At the r²SCAN level, NbLaN<sub>2</sub> in Pnma, No. 62 shows an energy of the cheapest swap of two unlike atoms of 3.17 eV.
At the r²SCAN level, Co<sub>4</sub>Fe<sub>5</sub> in I4/mmm, No. 139 shows an energy of the cheapest swap of two unlike atoms of 0.09 eV.
At the r²SCAN level, MgAg<sub>2</sub>GeTe<sub>4</sub> in I-42m, No. 121 shows an energy of the cheapest swap of two unlike atoms of 0.07 eV.
At the r²SCAN level, Ni7Sn in P-6m2 shows an energy of the cheapest swap of two unlike atoms of -0.32 eV.
At the r²SCAN level, SnMgAg<sub>2</sub>Te<sub>4</sub> in I-42m, No. 121 (elements: metals) shows an energy of the cheapest swap of two unlike atoms of 0.10 eV.
At the r²SCAN level, RhCr<sub>3</sub>N in Pm-3m, No. 221 shows an energy of the cheapest swap of two unlike atoms of 1.95 eV.
At the r²SCAN+rVV10 level, Ga<sub>2</sub>Te<sub>3</sub> in Cc, No. 9 (remark: another defect is cheaper) shows an energy of the cheapest swap of two unlike atoms of 2.41 eV.
At the r²SCAN+rVV10 level, CuBa in P6<sub>3</sub>/mmc, No. 194 (remark: another defect is cheaper) shows an energy of the cheapest swap of two unlike atoms of 2.71 eV.